Within r²SCAN+rVV10, Cmmm Nb5B6(010) on Fm-3m SrSe(100) (remark: this method failed a lab check: work of separation) is found to have a separation work of 1.17 J m⁻².

Within r²SCAN+rVV10, P63/mmc Nb2AlC(0001) on P-1 In4Sn3O12(001) (remark: this method failed a lab check: work of separation) is found to have a separation work of 3.84 J m⁻².

Im-3m V(100) on Fm-3m YSb(100) was studied in r²SCAN+rVV10, where its separation work equals 2.84 J m⁻², its minimum interfacial distance equals 2.85 angstrom and its Φ(V) − Φ(YSb) equals -0.337 eV.

Within r²SCAN+rVV10, Pbca ZnSb(100) on Fm-3m KH(100) is found to have a separation work of 0.194 J m⁻², a minimum interfacial distance of 3.31 angstrom and an interfacial dipole energy of 0.876 eV.

Within r²SCAN+rVV10, I4/mmm In(110) on P4/mmm FePd(001) is found to have a separation work of 2.57 J m⁻², a minimum interfacial distance of 2.67 angstrom and a Φ(In) − Φ(FePd) of -0.608 eV.

Within r²SCAN+rVV10, Pm-3m SrMg(110) on Fm-3m Cu(110) is found to have a separation work of 2.30 J m⁻², a minimum interfacial distance of 2.60 angstrom and a Φ(SrMg) − Φ(Cu) of -1.55 eV.

Within r²SCAN+rVV10, P-3m1 ZrS2(0001) on R-3 ZnTiO3(0001) is found to have a separation work of 0.415 J m⁻², a minimum interfacial distance of 2.63 angstrom and an interfacial dipole energy of -0.541 eV.

Within r²SCAN+rVV10, Pt(001) on Li2O(110) (antifluorite structure) (remark: this method failed a lab check: a work of adhesion's change between two substrates) is found to have an ideal work of separation (W_sep) of 1.69 J m⁻², a work of adhesion (capped at twice the metal surface energy) of 1.69 J m⁻² and a θc of 109 degrees.

Within r²SCAN+rVV10, P-3m1 TiSe2(0001) on Imm2 Cu2GeTe3(101) is found to have a separation work of 0.524 J m⁻², a minimum interfacial distance of 2.42 angstrom and a Φ(TiSe2) − Φ(Cu2GeTe3) of 0.986 eV.

Within r²SCAN+rVV10, Fm-3m VH2(111) on I41/amd TiO2(101) (remark: this method failed a lab check: work of separation) is found to have a separation work of 0.633 J m⁻².

Within r²SCAN+rVV10, Fd-3m Ag2MoO4(110) on Pm-3m SrTiO3(110) is found to have a separation work of 1.32 J m⁻², a minimum interfacial distance of 2.08 angstrom and an interfacial dipole energy of 0.0878 eV.

Pmn21 Cu2MgSiSe4(010) on P63mc ZnS(10-10) [4H polytype] was studied in r²SCAN+rVV10, where its separation work equals 0.510 J m⁻², its minimum interfacial distance equals 2.27 angstrom and its interfacial dipole energy equals -0.238 eV.